crystal; symmetry; functional; calculated band gap [eV]
BeHF; P-4; r2SCAN meta-GGA; 7.2